DFT results

Task: estimate the DFT-r2SCAN result for LuCoPO (P4/nmm) (+1.5% biaxial strain in the (001) plane).
Answer: net spin moment 0.13 μB per atom

Q: What does r2SCAN+SOC give for BaMg2Zn2 (Cmmm)?
A: The formation energy from the elements is -0.06 eV atom⁻¹.

Task: estimate the DFT-PBEsol result for monoclinic K2HfCl2I4 (No. 12) (+2.4% uniaxial strain along [001], other dimensions held) (remark: without LO-TO splitting).
Answer: highest phonon wavenumber at q = 0 (without LO–TO splitting) 291 cm-1

Q: What does PET-OMAD-S+D3(BJ) (machine-learned potential) give for rhombohedral YZnNS (No. 166)?
A: The minimum optical phonon frequency ω_min at the Γ point (imaginary modes negative) is 59.32 cm-1.